Simulation summary

* zinc blende SZn (F4̄3m, #216), Feᵢ defect: DD-RSH-CAM (remark: a lower state may be missing; this method missed its lab check on levels) emission bandwidth at 300 K for hole capture by a center of charge +1 0.40 eV
* Al₂MgO₄ spinel (Fd3̄m, #227), W_Al defect: DD-RSH-CAM FWHM at 300 K of the luminescence from electron capture by a centre of charge +2 0.85 eV
* gallium aluminum phosphide (GaAl₃P₄) (P4̄3m, #215), Pb_Al defect, ordered alloy: DD-RSH-CAM (remark: a lower state may be missing; this method missed its lab check on levels) emission bandwidth at 300 K for hole capture by a center of charge 0 0.29 eV
* zircon-type HfO₄Si, Pt_Si defect: HSE06 FWHM at 300 K of the luminescence from electron capture by a centre of charge 0 0.85 eV
* rhombohedral AlLaO₃, Rh_Al defect: HSE06 FWHM at 300 K of the luminescence from electron capture by a centre of charge +1 0.65 eV
* indium aluminum phosphide (InAlP₂) (P4̄m2, #115), Ir_Al defect: DD-RSH-CAM (remark: a lower state may be missing) emission bandwidth at 300 K for hole capture by a center of charge -1 0.26 eV
* hawleyite (CdS), Bi_Cd defect: DD-RSH-CAM FWHM at 300 K of the luminescence from electron capture by a centre of charge +2 0.38 eV
* ZrSiO4 (I41/amd), Cr on Si's site: DD-RSH-CAM (remark: this method missed its lab check on levels) emission bandwidth at 300 K for hole capture by a center of charge -1 0.87 eV
* magnesium zinc selenide (MgZnSe₂) (P4̄m2, #115), Cu_Mg defect, ordered alloy: DD-RSH-CAM (remark: this method missed its lab check on levels) emission bandwidth at 300 K for hole capture by a center of charge -1 0.28 eV
* gallium aluminum arsenide (Ga₇AlAs₈) (F4̄3m, #216), Pb_Ga defect, ordered compound, not a random alloy, Wyckoff site 4a, 4 × As at d_avg = 2.46 Å: DD-RSH-CAM (remark: a charge may not be stable; this method missed its lab check on levels) emission bandwidth at 300 K for hole capture by a center of charge 0 0.21 eV